First-principles data

Calculations on TaMo (I41/amd) with GGA-PBEsol yield a formation energy of -0.1 eV per atom.

Calculations on intermetallic MoRu₂ (Fd3̄m, cubic) with PET-OMAD-S (machine-learned potential) yield a formation energy of 0.3 eV per atom.

With LAK, we obtain for intermetallic RuCu₂Al (F4̄3m, cubic) a formation energy of -0.2 eV per atom.

Calculations on Cd₂SeTe (P4̄m2, tetragonal) with PET-OMat-S (machine-learned potential) yield a formation energy of -0.5 eV per atom.

With GGA-PBEsol, we obtain for magnesium yttrium lutetium oxide (MgYLuO₄) (I4mm, tetragonal) a formation energy of -3.2 eV per atom.

Calculations on Co₆Ge₄C (P6₃/mmc, hexagonal) with GGA-PBE yield a formation energy of -0.2 eV per atom.

Calculations on Sn3SSe2 (Cmmm) with PET-MAD-S 1.6 (machine-learned potential) yield a formation energy of -0.4 eV per atom.

Calculations on Pb3SnTi2O9 (P-3m1) with SevenNet-l3i5 (machine-learned potential) yield a formation energy of -2.0 eV per atom.